Calculated properties

Task: estimate the r²SCAN+U result for Ba2YCr3O7 (Pmmm).
Answer: elastic tensor component C44 79.7 GPa, elastic tensor component C55 58.3 GPa and elastic tensor component C66 106 GPa

Q: What does r²SCAN give for LiSiON (Pca21)?
A: The elastic tensor component C44 is 75.8 GPa, the elastic tensor component C55 is 115 GPa and the elastic tensor component C66 is 73.3 GPa.

Q: What does r²SCAN give for Ca3Ga5 (Cmcm)?
A: The elastic tensor component C44 is 38.4 GPa, the elastic tensor component C55 is 49.0 GPa and the elastic tensor component C66 is 40.5 GPa.

Task: estimate the r²SCAN result for Mg2Ag3 (Fdd2).
Answer: elastic tensor component C11 136 GPa, elastic tensor component C12 42.7 GPa, elastic tensor component C13 50.4 GPa, elastic tensor component C22 136 GPa, elastic tensor component C23 49.2 GPa and elastic tensor component C33 121 GPa